With DFT (r2SCAN), we obtain for Pb5Ge3O11 [No. 143] an elastic constant (C15) of -2.0 GPa.
With DFT (r2SCAN), we obtain for CuZn3W4O16 [No. 3] (remark: elastically unstable) an elastic constant (C11) of 336 GPa, an elastic constant (C12) of 127 GPa, an elastic constant (C13) of 121 GPa, an elastic constant (C22) of 195 GPa, an elastic constant (C23) of 92.6 GPa and an elastic constant (C33) of 230 GPa.
Calculations on TbPS [Pnma] with DFT (r2SCAN) yield an elastic constant (C44) of 45.7 GPa, an elastic constant (C55) of 46.0 GPa and an elastic constant (C66) of 49.9 GPa.
Calculations on CeIr2Si2 [No. 139] with DFT (r2SCAN) yield an elastic constant (C11) of 310 GPa, an elastic constant (C12) of 128 GPa, an elastic constant (C13) of 78.8 GPa, an elastic constant (C33) of 248 GPa, an elastic constant (C44) of 122 GPa and an elastic constant (C66) of 153 GPa.
With DFT (r2SCAN), we obtain for NiIn5 [No. 51] an elastic constant (C11) of 96.2 GPa, an elastic constant (C12) of 39.5 GPa, an elastic constant (C13) of 49.0 GPa, an elastic constant (C22) of 87.0 GPa, an elastic constant (C23) of 43.7 GPa and an elastic constant (C33) of 95.7 GPa.
With r²SCAN+rVV10, we obtain for KYGeS4 [No. 4] an elastic constant (C44) of 9.9 GPa, an elastic constant (C55) of 15.1 GPa, an elastic constant (C66) of 17.9 GPa, an elastic constant (C15) of -9.5 GPa, an elastic constant (C25) of 0.0 GPa and an elastic constant (C35) of 0.6 GPa.
Calculations on Mg3Mn4O7 [No. 71] with r²SCAN+U yield an elastic constant (C11) of 279 GPa, an elastic constant (C12) of 112 GPa, an elastic constant (C13) of 79.6 GPa, an elastic constant (C22) of 256 GPa, an elastic constant (C23) of 117 GPa and an elastic constant (C33) of 299 GPa.
With r²SCAN+U+rVV10, we obtain for rokühnite (FeCl2·2H2O) an elastic constant (C44) of 14.4 GPa, an elastic constant (C55) of 16.3 GPa, an elastic constant (C66) of 7.2 GPa, an elastic constant (C15) of 7.8 GPa, an elastic constant (C25) of 14.2 GPa and an elastic constant (C35) of 8.5 GPa.
Calculations on CaNi2GeAs [I4mm] with DFT (r2SCAN) yield an elastic constant (C11) of 187 GPa, an elastic constant (C12) of 42.3 GPa, an elastic constant (C13) of 68.6 GPa, an elastic constant (C33) of 150 GPa, an elastic constant (C44) of 49.0 GPa and an elastic constant (C66) of 28.6 GPa.
Calculations on Ca3MgSe4 [No. 123] with r²SCAN+rVV10 yield an elastic constant (C11) of 104 GPa, an elastic constant (C12) of 40.0 GPa, an elastic constant (C13) of 23.2 GPa, an elastic constant (C33) of 125 GPa, an elastic constant (C44) of 31.8 GPa and an elastic constant (C66) of 51.1 GPa.
Calculations on SrRhSbO6 [P312] with DFT (r2SCAN) yield an elastic constant (C11) of 216 GPa, an elastic constant (C12) of 115 GPa, an elastic constant (C13) of 57.7 GPa, an elastic constant (C33) of 105 GPa, an elastic constant (C44) of 39.7 GPa and an elastic constant (C15) of 16.0 GPa.
With DFT (r2SCAN), we obtain for Sc2Zr2Zn [No. 139] an elastic constant (C11) of 124 GPa, an elastic constant (C12) of 42.4 GPa, an elastic constant (C13) of 63.8 GPa, an elastic constant (C33) of 111 GPa, an elastic constant (C44) of 55.7 GPa and an elastic constant (C66) of 20.8 GPa.
Calculations on BiSb5 [No. 9] with r²SCAN+rVV10 yield an elastic constant (C46) of 18.8 GPa.
Calculations on Sc6Ni5Ga [No. 65] with DFT (r2SCAN) yield an elastic constant (C11) of 170 GPa, an elastic constant (C12) of 76.4 GPa, an elastic constant (C13) of 87.5 GPa, an elastic constant (C22) of 175 GPa, an elastic constant (C23) of 83.5 GPa and an elastic constant (C33) of 160 GPa.
Calculations on ZrPtSi3 [No. 10] with DFT (r2SCAN) yield an elastic constant (C44) of 87.7 GPa, an elastic constant (C55) of 84.1 GPa, an elastic constant (C66) of 74.3 GPa, an elastic constant (C15) of -20.4 GPa, an elastic constant (C25) of 13.1 GPa and an elastic constant (C35) of -11.0 GPa.
With r²SCAN+rVV10, we obtain for Ba2ScMg2Bi4 [C2/m] an elastic constant (C44) of 24.9 GPa, an elastic constant (C55) of 25.3 GPa, an elastic constant (C66) of 27.3 GPa, an elastic constant (C15) of 1.0 GPa, an elastic constant (C25) of -4.1 GPa and an elastic constant (C35) of 4.6 GPa.
With DFT (r2SCAN), we obtain for Rh2PdSn4 [No. 12] an elastic constant (C44) of 36.4 GPa, an elastic constant (C55) of 48.5 GPa, an elastic constant (C66) of 59.3 GPa, an elastic constant (C15) of -15.7 GPa, an elastic constant (C25) of -3.5 GPa and an elastic constant (C35) of -2.4 GPa.
Calculations on CaTiTeO6 [No. 149] with DFT (r2SCAN) yield an elastic constant (C11) of 254 GPa, an elastic constant (C12) of 123 GPa, an elastic constant (C13) of 58.0 GPa, an elastic constant (C33) of 119 GPa, an elastic constant (C44) of 45.9 GPa and an elastic constant (C15) of -15.0 GPa.
Calculations on AgCuFeO4 [C2/m] with r²SCAN+U yield an elastic constant (C11) of 124 GPa, an elastic constant (C12) of 84.7 GPa, an elastic constant (C13) of 104 GPa, an elastic constant (C22) of 210 GPa, an elastic constant (C23) of 79.7 GPa and an elastic constant (C33) of 170 GPa.
With DFT (r2SCAN), we obtain for BaGaTaO5 [No. 15] (remark: elastically unstable) an elastic constant (C46) of 22.6 GPa.
Calculations on V3W3B4 [No. 38] with DFT (r2SCAN) yield an elastic constant (C11) of 578 GPa, an elastic constant (C12) of 188 GPa, an elastic constant (C13) of 187 GPa, an elastic constant (C22) of 597 GPa, an elastic constant (C23) of 183 GPa and an elastic constant (C33) of 572 GPa.
With DFT (r2SCAN), we obtain for Ho2Al [No. 62] an elastic constant (C11) of 98.4 GPa, an elastic constant (C12) of 31.2 GPa, an elastic constant (C13) of 31.5 GPa, an elastic constant (C22) of 108 GPa, an elastic constant (C23) of 55.3 GPa and an elastic constant (C33) of 92.7 GPa.
With r²SCAN+rVV10, we obtain for YInSe3 [No. 160] an elastic constant (C11) of 77.3 GPa, an elastic constant (C12) of 29.6 GPa, an elastic constant (C13) of 20.9 GPa, an elastic constant (C33) of 44.2 GPa, an elastic constant (C44) of 10.3 GPa and an elastic constant (C14) of 0.9 GPa.
Calculations on Zr4Fe3Ru [P4/mmm] with DFT (r2SCAN) yield an elastic constant (C11) of 291 GPa, an elastic constant (C12) of 74.8 GPa, an elastic constant (C13) of 70.9 GPa, an elastic constant (C33) of 281 GPa, an elastic constant (C44) of 43.5 GPa and an elastic constant (C66) of 55.6 GPa.